Calculations on the etch step (*O)3Si(OH) + HF(g) + NH3(g) → (*O)2SiF(OH) + *OH + NH3(g) (HF breaking the Si-O back bond, with NH3 as the proton's relay) on amorphous SiO2 with 4.1 OH per nm² (at a site where one Si atom starts bonded to O at 1.59, O at 1.61, O at 1.64, O at 1.65 Å, 1.45 nm² cell) with ωB97M-V//r2SCAN+rVV10 (remark: r2SCAN+rVV10 missed its lab check on barriers; one patch of a glass that a learned potential made; one site of one small amorphous model; the surface is metastable, as it has a lower form) yield an energy barrier from the adsorbed state of 0.77 eV, a saddle-point energy relative to the separated reactants of -0.85 eV, a backward barrier from the adsorbed product state of 1.25 eV and an overall barrier including desorption (largest rise from any state to a later one) of 0.81 eV.
Calculations on the reaction Si3H8(g) + H* → Si2H5* + SiH4(g) (exchange with a surface group; the molecule's Si atom gives one of its own H atoms to the leaving group, and takes the surface's) at a surface Ge atom on H-covered Ge(001)-2×1 (cell cross-section 2.56 nm² parallel to the surface) with ωB97M-V//r2SCAN+rVV10 with a CCSD(T) cluster correction (remark: not checked against measurements) yield an energy barrier measured from the adsorbed state of 2.03 eV, a ΔETS with reactants at infinite separation as reference of 1.42 eV, a backward barrier from the adsorbed products of 2.30 eV and an overall energy barrier including desorption (largest rise from any state to a later one) of 2.03 eV.